r²SCAN+rVV10 gives InRb₂AsTe [Pbcm] an E_form of -0.80 eV atom⁻¹.